Formula; System; Theory; Remark; Result
H_i near the interface of Al₀.₂₅Ga₀.₇₅As grown pseudomorphically on GaAs(001); 5.7 Å into the GaAs from interface 1, bonded to 1 As + 1 Ga at charge +1, bonded to 1 Ga at charge -1, Fermi level at the VBM of GaAs, against H2 molecules; r²SCAN; "one site in one model; not checked against measurements"; "defect formation energy E_f for q = +1 0.99 eV; defect formation energy E_f for q = 0 1.95 eV"
NH2 adsorbed on Mo(110) precovered with 1.1 PhMe per nm²; supercell area of 1.75 nm²; RPBE//rev-vdW-DF2; the same calculation in rev-vdW-DF2 missed its lab check on clean surfaces; reaction energy of formation from gaseous NH₃ and gaseous H₂ -0.66 eV
Ir(cod)Cp adsorbed on Ir(111) precovered with 5.6 NH per nm²; 1.61 nm² cell, cod: 1,5-cyclooctadiene; rev-vdW-DF2; "this method missed its lab check on clean surfaces; the layer has a lower arrangement that the search missed; the search may have missed a lower arrangement of the layer"; formation energy (against Ir(cod)Cp(g)) -1.03 eV
Cu(CH3C(O)CHC(CH2)O)(P(CH3)3) adsorbed on Al/Cu-terminated θ-CuAl2(101); -; RPBE//rev-vdW-DF2; "the same calculation in rev-vdW-DF2 missed its lab check; some starts fell apart, so it may be short-lived"; formation energy (reference states: Cu(s), CH₄(g), H₂O(g), PH₃(g), H₂(g)) 7.60 eV
Rh(PF₃)/RhAl(110) adsorption system (Al/Rh-terminated, 4.0 Al(CH₃)/nm² preadsorbed); supercell area of 1.01 nm²; r2SCAN+rVV10//rev-vdW-DF2; the same calculation in rev-vdW-DF2 missed its lab check on clean surfaces; "E_form using solid Rh and HF, PH₃ and H₂ gases as references -3.75 eV; shift in adsorption energy vs. the clean surface (positive if weaker) -1.29 eV"
hydrogen interstitial close to the amorphous HfO₂/amorphous In₃GaZn₂O₈ interface; 5.6 Å deep in a-HfO₂ from interface 2, 1 Hf + 1 O bonded in charge state +1, 2 Hf bonded in charge state -1, EF = VBM of amorphous In₃GaZn₂O₈, H₂-molecule chemical potential; HSE06; "one site in one model; its depth differs with its charge; not checked against measurements"; defect formation energy E_f for q = -1 3.86 eV
H* on Al-terminated RuAl(100) with CH₃* preadsorbed at a coverage of 6.5 nm⁻²; supercell area of 1.07 nm²; RPBE//rev-vdW-DF2; the same calculation in rev-vdW-DF2 missed its lab check on clean surfaces; "E_form (ref. H₂(g)) -0.19 eV; shift in adsorption energy vs. the clean surface (positive if weaker) -0.03 eV"
NH* on Al/Cu-terminated η2-CuAl(001), Miller indices in the b < c < a setting; -; RPBE//rev-vdW-DF2; the same calculation in rev-vdW-DF2 missed its lab check; reaction energy of formation from gaseous NH₃ and gaseous H₂ 0.03 eV
ScCp2 adsorbed on Sc/Si-terminated ScSi(010) (axes c < a < b); -; r2SCAN+rVV10//rev-vdW-DF2; the same calculation in rev-vdW-DF2 missed its lab check; ΔEf (vs. Sc(s), CH₄(g), H₂(g)) 8.90 eV
SiH2I adsorbed on Si-terminated PtSi(011) (axes b < a < c) precovered with 5.1 F per nm²; 1.58 nm² cell; r2SCAN+rVV10//rev-vdW-DF2; the same calculation in rev-vdW-DF2 missed its lab check on clean surfaces; "energy of formation from SiH₄(g), HI(g) and H₂(g) -1.27 eV; shift in adsorption energy vs. the clean surface (positive if weaker) 0.72 eV"
C in place of Si close to the boundary between the Al₂O₃ film and the 4H-SiC(0001) substrate; 0.6 Å into the 4H-SiC from interface 2, the C face, (000-1), of 4H-SiC against Al2O3, at a site bonded to 4 C, Fermi level at the VBM of 4H-SiC, against graphite and Si; HSE06; "one site in one model; includes a wider rearrangement of the stack; not converged with the cell's size; not checked against measurements"; defect formation energy E_f for q = -2 8.17 eV
CCH₂CH₂CHCHCH₂CH₂CH ring adsorbed on Rh(100); -; optB88-vdW//rev-vdW-DF2; the same calculation in rev-vdW-DF2 missed its lab check; reaction energy of formation from gaseous CH₄ and gaseous H₂ 6.09 eV
Hf replacing In near the interface of an amorphous HfO₂ layer on amorphous In₂O₃; 1.6 Å into the amorphous In2O3 from interface 1, at a site bonded to 6 O, Fermi level at the VBM of amorphous In2O3, against hcp Hf and tetragonal In; r²SCAN; "one site in one model; not checked against measurements"; defect formation energy E_f for q = +1 -7.44 eV
SiHI2 adsorbed on Si-terminated NiSi2(111) precovered with 15.6 Ni per nm²; 1.15 nm² cell; RPBE//rev-vdW-DF2; the same calculation in rev-vdW-DF2 missed its lab check on clean surfaces; "energy of formation from HI(g), SiH₄(g) and H₂(g) -2.71 eV; shift in adsorption energy vs. the clean surface (positive if weaker) -1.18 eV"
amorphous Ga-Zn-O (Ga:Zn = 1:2) containing one interstitial O₂ molecule; mean of sites neighboring voids, εF at the CBM, chemical potential set by O₂ gas; HISS; "a learned potential made the glass; not checked against measurements, and a related check on crystals missed; without dispersion"; "E^f (q = 0) 0.45 eV; E^f (q = -1) -0.70 eV; E^f (q = -2) -1.80 eV"
Al(CH3)Cp adsorbed on Al-terminated Ni2Al3(10-11); -; RPBE//rev-vdW-DF2; the same calculation in rev-vdW-DF2 missed its lab check; ΔEf (vs. Al(s), CH₄(g), H₂(g)) 6.99 eV